{"compound": "(11-20)-oriented GaYSe₂ surface", "space_group": "R-3m, No. 166", "system": "4.0 Å slab", "method": "HSE06 hybrid DFT", "surface energy [J m-2]": 0.45}
{"compound": "(001)-oriented Sc₃GeS₂ surface", "space_group": "Immm, No. 71", "system": "5.6 Å slab", "method": "HSE06 hybrid DFT", "remark": "doubtful: it includes the strain energy of another functional's geometry", "surface energy [J m-2]": 1.16}
{"compound": "(001)-oriented Ti₄CSb₂ surface", "space_group": "I4/mmm, No. 139", "system": "7.0 Å slab", "method": "PET-OMAD-S (machine-learned potential)", "surface energy [J m-2]": 0.53}
{"compound": "Ta2WMo2", "space_group": "Fmm2", "system": "(010) surface, 4.6 Å film", "method": "DFT (PBEsol)", "surface energy [J m-2]": 2.98}
{"compound": "(100)-oriented Hg₃STe₂ surface", "space_group": "I-4m2, No. 119", "system": "4.5 Å slab", "method": "PET-OMat-S (machine-learned potential)", "surface energy [J m-2]": 0.07}
{"compound": "(110)-oriented B₂NP surface", "space_group": "Pmc2₁, No. 26", "system": "10.0 Å slab", "method": "HSE06 hybrid DFT", "surface energy [J m-2]": 0.45}
{"compound": "(110)-oriented AgScSrSSe₂ surface", "space_group": "Cmcm, No. 63", "system": "11.5 Å slab", "method": "PET-OMat-S (machine-learned potential)", "surface energy [J m-2]": 0.47}
{"compound": "(001)-oriented GaTi surface", "space_group": "I4₁/amd, No. 141", "system": "14.4 Å slab", "method": "HSE06 hybrid DFT", "remark": "doubtful: it includes the strain energy of another functional's geometry", "surface energy [J m-2]": 1.46}